Calculated properties

HSE predicts that CuCaTeO5 in C2/c has a computed band gap of 3.5 eV.

r²SCAN predicts that GaPt2Ba2 in C2/c has a computed band gap of 0.0 eV.

HSE gives CrZnCsCl6 in P312 a computed band gap of 4.2 eV.

r²SCAN+rVV10 predicts that copper indium selenide (CuInSe2) in I-42m has a computed band gap of 1.4 eV. Measurements on CuInSe2 (phase not stated) find a band gap of 1.04 eV (direct, p-type).

HSE predicts that Pu3KBr8 in Pm-3m has a computed band gap of 0.0 eV.

HSE gives Pt3Cs2O8 in C2/m a computed band gap of 0.0 eV.

HSE predicts that Bi2PbTlCs in I-4m2 has a computed band gap of 0.0 eV.

r²SCAN gives ordered Fe7Ga0.5Al0.5 in Cmmm a computed band gap of 0.0 eV.